Crystal & System & Method & Remark & Reaction threshold energy from thermochemistry at 0 K [eV] \\
\hline
the gas-phase dissociative ionization e⁻ + Hf(OMe)4(OH2) → Hf(OMe)4 + H2O⁺ + 2 e⁻ & - & PBE0-D3(BJ)//ωB97X-D3(BJ) & not checked against measurements & 12.78 \\
the gas-phase dissociative electron attachment e⁻ + SbH2(NCO) → SbH(NCO) + H⁻ & - & B2GP-PLYP-D3(BJ)//ωB97X-D3(BJ) & not checked against measurements & 2.11 \\
gas-phase dissociative electron attachment e⁻ + Ta(OEt) → Ta⁻ + OEt & - & ωB97M-V//ωB97X-D3(BJ) & not checked against measurements; an atom's spin-orbit lowering may be too small; a structure keeps a stray imaginary mode & 4.43 \\
the gas-phase dissociative electron attachment e⁻ + SI2 → SI + I⁻ & - & ωB97M-V//ωB97X-D3(BJ) & not checked against measurements & -1.40 \\
dissociative (e,2e) reaction of gas-phase GeH$_{2}$F$_{2}$ leading to neutral GeHF$_{2}$ and the H⁺ ion & - & PBE0-D3(BJ)//ωB97X-D3(BJ) & not checked against measurements & 17.03 \\
electron-impact cracking of AlH$_{2}$(SH) gas to AlH$_{2}$⁺ + SH + 2e⁻ & - & r2SCAN-D4//ωB97X-D3(BJ) & not checked against measurements & 11.28 \\
electron-impact cracking of TeBr(NH$_{2}$) gas to TeBr⁺ + NH$_{2}$ + 2e⁻ & - & B2GP-PLYP-D3(BJ)//ωB97X-D3(BJ) & not checked against measurements & 10.88 \\
electron-impact dissociative attachment of FeI$_{2}$(CO)$_{2}$ gas forming FeI(CO)$_{2}$ and I⁻ & - & ωB97M-V//ωB97X-D3(BJ) & not checked against measurements; a ground state's spin is unsure & -0.89 \\
gas-phase electron-impact dissociative ionization e + ZrHF$_{3}$ → ZrHF$_{2}$⁺ + F + 2e & - & ωB97M-V//ωB97X-D3(BJ) & not checked against measurements & 14.52 \\
gas-phase dissociative electron attachment e⁻ + Rh(CNMe) → Rh⁻ + CNMe & CNMe: methyl isocyanide & PBE0-D3(BJ)//ωB97X-D3(BJ) & not checked against measurements; an atom's spin-orbit lowering may be too small & 1.23 \\
the gas-phase dissociative electron attachment e⁻ + GaH(AsH3) → Ga(AsH3)⁻ + H & - & CCSD(T)//ωB97X-D3(BJ) & not checked against measurements & 2.43 \\
gas-phase dissociative electron attachment e⁻ + Hdmamp → CH2NMe2⁻ + (CH3)2COH & parent molecule: 1-dimethylamino-2-methyl-2-propanol & ωB97M-V//ωB97X-D3(BJ) & not checked against measurements & 3.55 \\